Computed values

Q: What does PBEsol give for Cu substituting for Ni in PtPdNi2Si2 [P4mm] (1 in 8)?
A: The substitution energy is 1.15 eV.

Q: What does PBEsol give for a Cu atom occupying a Zn lattice site (site 3 of 4) in S<sub>3</sub>SeZn<sub>4</sub> [R3m, no. 160] (1-in-16 replacement)?
A: The substitution energy is 1.65 eV.

Task: estimate the BEEF-vdW result for a Mg atom occupying a Cu lattice site in Cu<sub>3</sub>S<sub>4</sub>Sb [P-43m, no. 215] (1-in-12 replacement) (remark: doubtful: it includes the strain energy of another functional's geometry).
Answer: substitution energy -2.02 eV

Task: estimate the WC result for a Si atom occupying a Ga lattice site in AuGaZn<sub>4</sub> [P4/mmm, no. 123] (1-in-4 replacement) (remark: doubtful).
Answer: substitution energy 0.58 eV

Task: estimate the HSE06 result for a Si atom occupying a Ga lattice site in Al<sub>3</sub>Ga<sub>2</sub>N<sub>5</sub> [Imm2, no. 44] (1-in-10 replacement).
Answer: substitution energy 0.65 eV

Task: estimate the MACE-MPA-0 (machine-learned potential) result for a C atom occupying a N lattice site (site 6 of 7) in HfN<sub>7</sub>TiZr<sub>5</sub> [Cm, no. 8] (1-in-21 replacement).
Answer: substitution energy 1.27 eV

Task: estimate the MACE-MPA-0+D3(BJ) (machine-learned potential) result for a Zn atom occupying an In lattice site in Ga<sub>5</sub>InS<sub>6</sub> [P3m1, no. 156] (1-in-4 replacement).
Answer: substitution energy 0.07 eV

Q: What does TM give for a Lu atom occupying a Sn lattice site in fluorite-type PtSn<sub>2</sub> [Fm-3m, no. 225] (1-in-16 replacement) (remark: doubtful: it includes the strain energy of another functional's geometry)?
A: The substitution energy is -1.46 eV.